Computed values

1. Si0.5Ge0.5(100)-(2×1), with one Cl on each dimer atom, etch step (*Ge)(*Si)(*SiCl)GeCl + HCl(g) → (*Si)(*SiCl)GeCl2 + *GeH (HCl breaking the Ge-Ge back bond), at the Ge that starts bonded to Cl at 2.16, Si at 2.40, Si at 2.47 and Ge at 2.44 Å, whose 2.44 Å bond breaks, 1.22 nm² cell: r²SCAN+rVV10 (remark: one random arrangement of the alloy) length of the new Ge-Cl bond in the product 2.17 Å, length of the new Ge-H bond in the product 1.54 Å
2. ethylbenzene adlayer on Mo(110), 1.75 nm² cell, PhEt: ethylbenzene: RPBE//rev-vdW-DF2 (remark: not checked against measurements; at best metastable in rev-vdW-DF2; a forced packing, past saturation) mean adsorption energy per adsorbate (negative if bound) (3.4 per nm²) 0.66 eV
3. the product complex of the gas-phase ligand exchange TaI5 + Al(C2H5)3 → Ta(C2H5)I4 + Al(C2H5)2I, singlet: PW6B95-D3(BJ)//ωB97X-D3(BJ) (remark: not checked against measurements) enthalpy at 298 K relative to the separated reactants -125.8 kJ/mol
4. monoclinic (P21/c) HfO2 with Er on 12.5% of the cation sites and compensating vacancies on 3.12% of the O sites, stress-free, one quasi-random Hf28Er4O62 cell: r²SCAN+rVV10 monoclinic angle 99.0 degrees, volume per cation site 34.90 Å³
5. Rh(100) + 0.9 O/nm² (adsorbed on the bare surface), reaction 1/2 O2(g) → O(surface), periodic surface cell, 1.15 nm² in area: RPBE//r²SCAN+rVV10 (remark: r2SCAN+rVV10 missed its lab check) mean reaction energy (from zero up to this coverage) -1.69 eV
6. the gas-phase ligand exchange MoO2I2 + AlH(CH3)2 → MoH(O)2I + Al(CH3)2I: r²SCAN-D4//ωB97X-D3(BJ) (remark: not checked against measurements) reaction enthalpy at 298 K -20.1 kJ/mol
7. fluorite-type CoSi2 (space group Fm-3m), cobalt-vacancy-assisted migration of cobalt-site indium, path: the lowest for long-range travel: PBEsol (remark: not checked against measurements) migration barrier at a hydrostatic volume change of -1.5% 3.128 eV, migration barrier at a hydrostatic volume change of +1.5% 2.941 eV, migration barrier at -2% biaxial strain in the (001) plane in the most favourable orientation 2.999 eV, migration barrier at +2% biaxial strain in the (001) plane in the most favourable orientation 2.936 eV, migration barrier at -1% strain under uniaxial stress along [100] in the most favourable orientation 3.036 eV, migration barrier at +1% strain under uniaxial stress along [100] in the most favourable orientation 2.981 eV
8. TiBr3 adsorbed on the N/Ti termination of TiN(100): rev-vdW-DF2 zero-point energy change on adsorption 0.03 eV, net Bader charge on the adsorbate -0.37 e, work function change on adsorption (one adsorbate per 1.07 nm²) 0.96 eV, highest harmonic wavenumber of the adsorbate 314 cm-1
9. amorphous In-Ga-Zn oxide (In:Ga:Zn = 4:1:1), O atom (bonded to 2 In and 1 Ga; to 2 In, 1 Ga and 1 Zn without the defect; 2.45 Å from the defect) at an O vacancy (charge +2; the missing O was bonded to 3 In and 1 Ga; nearest metals In at 2.2 Å, In at 2.3 Å, In at 2.4 Å, Ga at 2.4 Å and In at 3.1 Å): r2SCAN (remark: such values missed their lab check; a learned potential made the glass) quadrupole coupling C_Q of ¹⁷O 4.82 MHz, field-gradient asymmetry η 0.23
10. SnO2 (tetragonal, P42/mnm) with 4.17% Ti occupancy of the Sn site (1.1×10²¹ cm⁻³), without spin-orbit coupling, periodic arrangement of neutral dopant atoms, undoped bulk r2SCAN cell dimensions: LAK on r²SCAN geometries (remark: not checked against measurements) mean energy of the lowest Ti d level in the conduction band (above the valence band edge) 3.11 eV, bottom of the lowest Ti d level in the conduction band (above the valence band edge) 3.09 eV, top of the lowest Ti d level in the conduction band (above the valence band edge) 3.17 eV, filling of the lowest Ti d level in the conduction band 0.0 %, share on Ti of the lowest Ti d level in the conduction band 82 %
11. ZnInGaO4 (space group R3m), chromium-for-gallium substitution, ordered cell, q = +1, 2 unpaired spins, no phonon-electron scattering, n_def = 1e20 cm⁻³, isotropic average: r²SCAN + T-matrix and Boltzmann transport (remark: this method missed its lab check on dopants that give free carriers; the defect's scattering is probably a little low; leaves out scattering by the defect's spin or reorientation; the real, disordered material conducts heat much less well) lattice thermal conductivity at 300 K (with only the defect's force-constant change) 23.8 W/(m K)
12. aqueous cleavage of the Si-O bond of SiF3-OPO(OH)2 (a cluster model of phosphosilicate glass) by HF with H3O⁺, 3 additional explicit water molecules, 1 M preassociated etchant, associative pathway: ωB97M-V/C-PCM//B3LYP-D4 (remark: this method missed its lab check) Gibbs energy of the reactant complex relative to the separated reactants (25 °C) 9.1 kJ/mol, Gibbs energy of the first transition state relative to the separated reactants (Si-F forms and H transfer, 25 °C) 29.5 kJ/mol, Gibbs energy of the first intermediate relative to the separated reactants (adduct, 25 °C) -8.3 kJ/mol, Gibbs energy of the second transition state relative to the separated reactants (Si-O forms, 25 °C) -8.9 kJ/mol, Gibbs energy of the second intermediate relative to the separated reactants (adduct, 25 °C) -22.4 kJ/mol, Gibbs energy of the third transition state relative to the separated reactants (Si-O breaks, 25 °C) 2.5 kJ/mol
13. wurtzite GaN with 33.3% Lu on the cation sublattice, (0001) thin film under 0% biaxial strain, one quasirandom Ga32Lu16N48 supercell: LDA (remark: not checked against measurements) longitudinal sound speed along c at open circuit 5.67 km/s
14. LaPd (space group Cmcm), after r2SCAN structural relaxation, unit cell with a < c < b: LAK + Boltzmann transport with a constant mean free path (remark: the same calculation in r2SCAN missed its lab check) ordinary weak-field Hall coefficient at 295 K (negative if electron-like) (field along a) -1.75 ×10⁻¹⁰ m³/C, ordinary weak-field Hall coefficient at 295 K (negative if electron-like) (field along b) 0.309 ×10⁻¹⁰ m³/C, ordinary weak-field Hall coefficient at 295 K (negative if electron-like) (field along c) -0.053 ×10⁻¹⁰ m³/C, ordinary weak-field Hall coefficient at 295 K (negative if electron-like) (averaged over directions) -0.498 ×10⁻¹⁰ m³/C
15. Nb, niobium-vacancy-assisted migration of niobium-site copper, path: the lowest for long-range travel: PBEsol (remark: an unconfirmed saddle; this method missed its lab check) migration volume (positive if pressure raises the barrier) 2.1 Å³
16. amorphous SiO2 with 4.1 OH per nm², reaction O-H* + Ru(C6H6)(chd) → O-Ru(C6H6)(chd·H)* (Ru(C6H6)(chd) = (benzene)(1,3-cyclohexadiene)ruthenium) at a full inhibitor layer of bis(dimethylamino)dimethylsilane (bound by SiMe2(NMe2)2 + H* → SiC4H12N* + C2H7N; 2.1 per nm²), 1.45 nm² cell, gas at 10 Pa: transition-state theory on ωB97M-V//r²SCAN+rVV10 (remark: not checked against measurements; one patch of a glass that a learned potential made; the product can fall back, so it assumes a further step that takes 1 s; the slab has a lower form; with estimated vibrations) log10 of the net rate per site in s⁻¹, ignoring competing reactions (150 °C) -21.1, log10 of the net rate per site in s⁻¹, ignoring competing reactions (250 °C) -20.0, log10 of the net rate per site in s⁻¹, ignoring competing reactions (350 °C) -19.2
17. Mo at the Σ5 (310)[001] symmetric tilt grain boundary in fcc Ir, 1.07 solute atoms per nm²: r2SCAN (remark: this method missed its lab check) segregation energy from its most stable site in bulk Ir (negative if bound) (most stable site) -0.28 eV
18. adsorbate-free TiN(100) versus a-Si3N4 with coverages of 4.3 NH2 nm⁻² and 4.3 NH nm⁻², initial uptake of bis(ethylcyclopentadienyl)ruthenium after the inhibitor benzotriazole (100 Pa; a layer with a one-molecule gap in each cell wherever it stays), precursor gas at 10 Pa: transition-state theory on rev-vdW-DF2//r²SCAN+rVV10 (no better than guessing on published processes) (remark: this method missed its lab check on sticking probabilities; first steps on ideal surfaces, not a film's selectivity; one patch of a glass that a learned potential made; the slab has a lower form; this approach missed its lab check on selectivity; uptake on TiN(100) may be too low) log10 of the uptake rate on TiN(100) over that on Si3N4 (150 °C) -14.4, log10 of the uptake rate on TiN(100) over that on Si3N4 (250 °C) -11.5, log10 of the uptake rate on TiN(100) over that on Si3N4 (350 °C) -9.6
19. the gas-phase dissociation CF3SF5 → SF5CF2 + F, parent molecule: trifluoromethylsulfur pentafluoride: B2GP-PLYP-D3(BJ)//ωB97X-D3(BJ) (remark: not checked against measurements) bond dissociation energy at 0 K 5.12 eV
20. (001) SnF4, reaction Sn* + 4 F* + SiH4(g) → Sn vacancy + SnHF3(g) + SiH3F(g) at a top Sn atom (originally bonded to 6 F), periodic surface cell, 1.65 nm² in area: HSE06-D3(BJ)//r²SCAN+rVV10 (remark: r2SCAN+rVV10 missed its lab check on which materials etch) overall reaction energy per atom removed 2.98 eV
21. the gas-phase dissociation MnMe(CO) → Mn(CO) + CH3: ωB97M-V//ωB97X-D3(BJ) (remark: not checked against measurements; a structure keeps a stray imaginary mode; a ligand is only loosely held, with no true bond) bond dissociation energy at 0 K 1.92 eV
22. polar orthorhombic (Pca21) ZrO2 with Lu on 12.5% of the cation sites and Ta on 12.5% of the cation sites, fully relaxed, single Zr24Lu4Ta4O64 SQS: PBEsol (remark: not checked against measurements) mean optical permittivity 5.50
23. Si, substitutional rhenium, charge 0, spin 1/2, about D2d symmetry, nucleus: Re with 4 Si at 2.37 Å, part of the defect and with the most spin: HSE06 (remark: a mean over unlike nuclei or directions) net spin on the atom (in its Voronoi cell) 0.858 electrons, net s spin on the atom (in its PAW sphere) 0.013 electrons, net d spin on the atom (in its PAW sphere) 0.763 electrons
24. gas-phase dissociative electron attachment e⁻ + GeHMeCl → GeHCl⁻ + CH3: PBE0-D3(BJ)//ωB97X-D3(BJ) (remark: not checked against measurements) thermochemical threshold energy at 0 K 0.49 eV
25. gaseous SrCp2⁻, doublet, anion of: bis(cyclopentadienyl)strontium: ωB97X-D3(BJ) shortest Sr-C distance (center to ligand) 2.808 Å, longest Sr-C distance (center to ligand) 2.830 Å, Cp-Sr-Cp angle 127 degrees
26. gas-phase dissociative ionization e⁻ + SnMe3(CH2tBu) → SnMe3⁺ + CH2tBu + 2 e⁻: ωB97M-V//ωB97X-D3(BJ) (remark: not checked against measurements) thermochemical threshold energy at 0 K 9.21 eV
27. Si0.5Ge0.5(100)-(2×1), with one H on each dimer atom versus amorphous HfO2 with 6.7 OH per nm², initial uptake of tetrakis(dimethylamido)hafnium after the inhibitor butanethiol (100 Pa; a full layer wherever it stays), precursor at 10 Pa: transition-state theory on rev-vdW-DF2//r²SCAN+rVV10 (no better than guessing on published processes) (remark: this method missed its lab check on sticking probabilities; first steps on ideal surfaces, not a film's selectivity; one patch of a glass that a learned potential made; the limits are for a further step that takes 1 s or no time; this approach missed its lab check on selectivity; uptake on H-terminated SiGe may be too low; uptake on HfO2 may be too low) lower limit of log10 of the uptake rate on H-terminated SiGe over that on HfO2 (150 °C) -3.0, lower limit of log10 of the uptake rate on H-terminated SiGe over that on HfO2 (250 °C) -3.4, upper limit of log10 of the uptake rate on H-terminated SiGe over that on HfO2 (150 °C) 6.2, upper limit of log10 of the uptake rate on H-terminated SiGe over that on HfO2 (250 °C) 6
28. single Cu atom adsorbed on clean GaAs(110), non-reacted adsorption configuration: rev-vdW-DF2 (remark: the same calculation in r2SCAN+rVV10 missed its lab check) binding energy against the free atom (positive if bound) 2.09 eV
29. gas-phase ion-pair formation e⁻ + Mo(dmae) → Mo⁻ + dmae⁺ (rearranged) + e⁻, dmae: 2-dimethylaminoethoxo: r²SCAN-D4//ωB97X-D3(BJ) (remark: not checked against measurements) thermochemical threshold energy at 0 K 7.90 eV
30. gas-phase reaction SiBr4 + H2O → SiBr3(OH) + HBr: ωB97M-V//PBE0-D3(BJ) (remark: not checked against measurements; the barrier from the reactants' complex may be much higher) activation enthalpy at 298 K (one step, from separated reactants) 77.8 kJ/mol, Gibbs energy of activation at 298 K and 1 bar (one step, from separated reactants) 119 kJ/mol, Gibbs energy of activation at 500 K and 1 bar (one step, from separated reactants) 147 kJ/mol, Gibbs energy of activation at 700 K and 1 bar (one step, from separated reactants) 175 kJ/mol
31. [VO2(O2)(OH)]²⁻ dianion in the aqueous phase, roughly trigonal bipyramidal, singlet, ligand bound by 2 O; ligand, in any protonation state: peroxide: ωB97M-V/SMD//B3LYP-D4 with no outer waters intrinsic atomic orbital charge on V 1.37 e, intrinsic atomic orbital charge on the O2 ligand -1.12 e, mean intrinsic atomic orbital charge per oxo ligand -0.84 e, intrinsic atomic orbital charge on the hydroxide ligand -0.57 e, intrinsic atomic orbital charge on the most positive H 0.380 e
32. N on O's site in amorphous Ga-Zn oxide (Ga:Zn = 1:5), at an O site originally bonded to Zn at 1.93 Å, Zn at 1.95 Å, Zn at 1.95 Å, Zn at 2.02 Å: HISS (remark: a learned potential made the glass; not checked against measurements, and a related check on crystals missed; a single hole may be bound too weakly; one site in one model) transition level below conduction band (+1/0) 1.99 eV, transition level below conduction band (0/-1) 1.50 eV, transition level above valence band (+1/0) 1.39 eV, transition level above valence band (0/-1) 1.89 eV